Calculations on the (3 1 1) surface of Mg6SiO8 (Fm-3m) with DFT (r2SCAN) (remark: may be polar) yield a specific surface energy of 2.2 J/m2.

Calculations on the (0 0 1) surface of Ag2WSe4 (I-42m) with r2SCAN+rVV10 yield a specific surface energy of 0.2 J/m2.

Calculations on the (100) surface of Cs4SiTe4 (P-43n) with r2SCAN+rVV10 yield a specific surface energy of 0.2 J/m2.

With DFT (r2SCAN), we obtain for the (112) surface of Be2PCl (I-42d) a specific surface energy of 0.5 J/m2.

Calculations on the (0 0 1) surface of GeOS (I2_12_12_1) with DFT (r2SCAN) yield a specific surface energy of 0.8 J/m2.

Calculations on the (1 0 -2) surface of Bi4As3Te (Pm) with r2SCAN+rVV10 yield a specific surface energy of 0.4 J/m2.

Calculations on the (2 0 1) surface of CaO (Cmmm) with DFT (r2SCAN) yield a specific surface energy of 0.6 J/m2. In the lab, CaO (Fm-3m) shows a mean surface energy of 1.3 J/m².

Calculations on the (0001) surface of layered LiNbO2 with DFT (r2SCAN) (remark: may be polar) yield a specific surface energy of 2.3 J/m2.

With DFT-LDA, we obtain for the (1 0 5) surface of Pd5Zn2 (I4/mmm) a specific surface energy of 1.9 J/m2.

Calculations on the (1 0 1) surface of In8Hf2O15 (C2/c) with DFT (r2SCAN) yield a specific surface energy of 0.6 J/m2.

Calculations on the (1 1 0) surface of β1-Cu3Al with DFT (r2SCAN) yield a specific surface energy of 1.6 J/m2.

With DFT (r2SCAN), we obtain for the (1 0 0) surface of Zr2Al5Si (P-4m2) a specific surface energy of 1.8 J/m2.

Calculations on the (1 0 0) surface of ScTi(BO3)2 (P2/c) with DFT (r2SCAN) yield a specific surface energy of 1.0 J/m2.

Calculations on the (10-12) surface of Na2O2 (P-62m) with DFT (r2SCAN) (remark: may be polar) yield a specific surface energy of 0.8 J/m2.

Calculations on the (103) surface of Li2MnF4 (P4122) with r2SCAN+U yield a specific surface energy of 0.6 J/m2.

With DFT (r2SCAN), we obtain for the (1 1 0) surface of ScSbSe (P4/nmm) a specific surface energy of 0.5 J/m2.